First-principles data

1. wurtzite AlN (space group P63mc), Ga on Al's site next to a vacancy of N, net spin 0 μB at charge +3 and 1 μB at charge +2: hybrid DFT (HSE06) ΔQ in the one-dimensional configuration coordinate diagram (+3/+2) 2.97 amu^½ Å, largest atom displacement on changing charge state, +3/+2 0.25 Å
2. SiO2 on GaN(1-100), Ga atom (bonded to 3 N at 1.96 to 1.97 Å and 1 Ga at 2.85 Å; 1.9 Å from the defect's centre; 3.7 Å into the GaN from the interface) at an N vacancy (charge 0; spin moment 1 μB; 4.4 Å into the GaN from the interface) in a stack: PBEsol ΔSCF on HSE06 geometries (remark: atoms' shifts narrowly missed their lab check; one small model of the interface; the mean of any spin-split line) Ga 2p core-level shift (CLS) referenced to the same atom in the defect-free cell -0.22 eV
3. transition state of the gas-phase silylation MoHCp(CO)3 + SiH4 → MoH(SiH3)(CO)3 + CpH, singlet pathway: ωB97X-D3(BJ) distance between the H and C atoms of the bond being made 1.76 Å, H–C Mayer bond order (forming bond) 0.27
4. bare (0001)-oriented ruthenium surface, C atom (bonded to 3 H and B, and to Ru of the surface; one of 3 alike) of intact adsorbed BMe3, coverage 0.99 × 10¹⁴ cm⁻²: r2SCAN ΔSCF on r2SCAN+rVV10 geometries (remark: not checked against measurements) core-level C 1s binding-energy shift (relative to C bonded to 3 H and B in gaseous BMe3, after adding the adsorbate-free surface's work function) -1.16 eV, initial-state part of the C 1s shift (relative to C bonded to 3 H and B in gaseous BMe3, after adding the adsorbate-free surface's work function) 1.91 eV, final-state (screening) part of the C 1s shift (relative to C bonded to 3 H and B in gaseous BMe3, after adding the adsorbate-free surface's work function) -3.07 eV
5. a-InZnO (In:Zn = 1:2), O atom (bonded to 2 In and 3 Zn; 2.53 Å from the defect) at interstitial H (charge -1; as H on metal; nearest metals Zn at 1.6 Å, In at 1.9 Å, Zn at 2.1 Å, Zn at 2.6 Å and Zn at 3.2 Å): LAK on r2SCAN geometries (remark: such values missed their lab check; a learned potential made the glass; usually not the lowest form at this charge) ¹⁷O quadrupolar coupling constant C_Q 1.11 MHz
6. zinc(II) oxide, complex of a substitutional Cu impurity at the Zn site and a substitutional S impurity at the O site, charge +2, spin 1/2, about C1 symmetry, nucleus: O with 4 Zn at 1.94 to 1.99 Å, 5.43 Å from the atom with the most spin: r2SCAN on HSE06 geometries ¹⁷O nuclear quadrupole coupling e²Qq/h -0.79 MHz, site spin magnetisation (Voronoi-cell integration) 0.018 electrons
7. ordered Hf₀.₅Zr₀.₅O₂ (space group Pc), substitutional Pt impurity at the Hf site, polar orthorhombic phase, Hf and Zr in alternate (001) planes, charge -3, spin 1/2, about C1 symmetry, nucleus: Pt with 3 O at 2.00 to 2.26 Å, 1 Zr at 2.77 Å and 1 Hf at 2.94 Å, part of the defect and with the most spin: PBEsol on HSE06 geometries (remark: transition-metal guests' couplings missed their lab check; this charge is never the stable one; the orbital term is left out, and may be large) b(¹⁹⁵Pt) (A_∥ = a_iso + 2b) -202 MHz
8. CH₃N(CH₃)CH(O)CHN(CH₃)CH₃(a) → CH₃N(CH₂)CHCH(O)N(CH₃)CH₃(a) + H(a) on the Co(0001) facet: rev-vdW-DF2 (remark: not checked against measurements) reaction energy with each species adsorbed separately -0.21 eV
9. PtAl2 (space group Fm-3m), Cr on Pt's site: DFT (r2SCAN) (remark: not checked against measurements) solution energy of Cr relative to bulk Cr and bulk Pt 4.16 eV
10. silicon-doped AlAs (F-43m) with a dopant concentration of 6.8×10²⁰ atoms/cm³ (3.12% of the aluminum replaced), periodic dopants in the neutral charge state, lattice vectors of the r2SCAN-relaxed undoped host, spin-orbit effects omitted: TASK on r2SCAN geometries (remark: not checked against measurements) VBM shift upon doping, with host-core alignment -0.030 eV, Bloch character retained by the valence band edge 99 %, proportion of the VBM wavefunction residing on Si 0.3 %, host-core-aligned shift of the conduction band minimum (CBM) with doping -0.096 eV, unfolded spectral weight of the conduction band minimum 98 %, percentage contribution of silicon to the conduction band minimum (CBM) 5.3 %
11. indium gallium zinc oxide (space group P2/m), complex of a substitutional Hf impurity at the In site and a substitutional Li impurity at the Zn site, Ga and Zn ordered in rows, charge +1, spin 1/2, on the In site with 6 O at a mean 2.19 Å, about C1 symmetry, nucleus: Zn with 4 O at 1.93 to 1.98 Å, 2.52 Å from the atom with the most spin: hybrid DFT (HSE06) (remark: the isotropic part lacks core polarization) isotropic hyperfine coupling constant of ⁶⁷Zn -17.5 MHz, ⁶⁷Zn anisotropic hyperfine constant b (A∥ = a + 2b) 1.92 MHz
12. clean β-Si₃N₄(0001) surface, O atom (in C3H7O; bonded to C, and to Si of the surface) of reacted iPrOH (split into C3H7O (on Si) and H (on N)), coverage 0.67 × 10¹⁴ cm⁻²: r2SCAN ΔSCF on r2SCAN+rVV10 geometries (remark: not checked against measurements; the surface is metastable, as it has a lower form; other products may be lower) O 1s binding energy shift referenced to the O bonded to H and C in gas-phase isopropyl alcohol -1.52 eV, initial-state part of the O 1s shift (relative to O bonded to H and C in gaseous iPrOH) 0.45 eV, final-state (screening) part of the O 1s shift (relative to O bonded to H and C in gaseous iPrOH) -1.97 eV
13. tungsten silicide (space group I4/mmm), W-rich by 0.2 at.%: RPBE + transition-state theory with r2SCAN vibrations (remark: the same calculation in r2SCAN missed its lab check on diffusion in compounds; may not be converged with the cell's size; a lower path may exist) E_a of the formula-unit net-transport diffusivity (not tracer) at 300 °C, ⊥ c 1.12 eV, lg(D_⊥c/(cm²/s)) for net, non-tracer transport of complete formula units, T = 100 °C -19.7, lg(D_⊥c/(cm²/s)) for net, non-tracer transport of complete formula units, T = 300 °C -14.4, lg(D_⊥c/(cm²/s)) for net, non-tracer transport of complete formula units, T = 400 °C -12.9
14. adlayer of cod on Al/Cu-terminated θ-CuAl2(101), 1.88 nm² cell, cod: 1,5-cyclooctadiene: rev-vdW-DF2 (remark: lies above a mixture of thinner and denser layers in rev-vdW-DF2) surface work function at 1.1 adsorbates/nm² 4.30 eV, average net Bader charge on each adsorbate at 1.1 nm^-2 -0.73 e, surface work function at 2.7 adsorbates/nm² 4.07 eV, average net Bader charge on each adsorbate at 2.7 nm^-2 -0.76 e
15. H-covered Si(111), reaction CH3(g) + H* → CH4(g) (abstraction by a radical) at a surface Si atom, 1.15 nm² cell: transition-state theory on RPBE//r2SCAN+rVV10 (remark: r2SCAN+rVV10 missed its lab check on barriers) log10(rate/s⁻¹) per free site from the gas at 1 Torr, 400 °C 3.1, log10(rate/s⁻¹) per free site from the gas at 1 Torr, 600 °C 3.4, log10(rate/s⁻¹) per free site from the gas at 1 Torr, 800 °C 3.7, log10(rate/s⁻¹) per free site from the gas at 1 Torr, 1000 °C 3.9
16. hcp Ru(0001) / 4 atomic planes of W2N (fcc metal with ordered N in half of its octahedral holes)(001) / hcp Ru(0001) junction, layers given from bottom to top, coincidence supercell of 15:5:15 surface cells, strain ≤ 2.4%, close-packed directions rotated by 4° then 4° from one crystal to the next: DFT-PBEsol (remark: the same calculation in r2SCAN missed its lab check; an idealized interface; a layer is distorted or partly rebuilt; a lower structure may exist) work of adhesion of the interface between the lower Ru and the W₂N layer 4.98 J/m^2